MoO2Br2* + Si* → MoO2Br* + SiBr* at the Si-terminated (110) facet of Mo3Si with 17.7 Si per nm² already preadsorbed (periodic surface cell of 1.35 square nanometres) was studied in rev-vdW-DF2 (remark: the surface itself rearranges; the layer rearranges into a higher form than its reference, and a lower one may exist; the search may have missed a lower arrangement of the layer; a lower path, on which other bonds change too, may exist), where its d(Mo–Br) at the transition state for the bond being cleaved equals 3.34 Å, its length of the forming Br-Si bond in the transition state equals 2.47 Å, its magnitude of the TS imaginary frequency with the slab atoms held fixed equals 33 cm⁻¹, its Bader charge on the adsorbate in the transition state (net) equals -2.78 e and its ZPE(TS) − ZPE(reactant state) equals -0.01 eV.
MoBr2* + H* → MoBr* + HBr* on the Si-terminated (10-11) surface of hexagonal MoSi2 was studied in rev-vdW-DF2, where its d(Mo–Br) at the transition state for the bond being cleaved equals 3.79 Å, its length of the forming Br-H bond in the transition state equals 1.49 Å, its magnitude of the TS imaginary frequency with the slab atoms held fixed equals 19 cm⁻¹, its Bader charge on the adsorbate in the transition state (net) equals -0.15 e and its ZPE(TS) − ZPE(reactant state) equals -0.03 eV.